Crystal  System  Theory  Remark  Quadrupole coupling C_Q of ¹⁷O [MHz]  Field-gradient asymmetry η
InGaZnO4 (amorphous)  O atom (bonded to 2 In, 1 Ga and 1 Zn at 1.86 to 2.51 Å), pristine, quenched model 4  DFT (r2SCAN)  such values missed their lab check; a learned potential made the glass  -2.89  0.54